{"compound": "gas-phase electron-impact dissociative ionization HCN + e⁻ → H⁺ + CN + 2e⁻", "system": "parent molecule: hydrogen cyanide", "method": "r²SCAN-D4//ωB97X-D3(BJ)", "minimum energy thermochemically required for the reaction at 0 K [eV]": 18.91}
{"compound": "gas-phase DEA reaction P(O)H2 + e⁻ → P(O)H + H⁻", "method": "ωB97M-V//ωB97X-D3(BJ)", "remark": "not checked against measurements", "minimum energy thermochemically required for the reaction at 0 K [eV]": 1.22}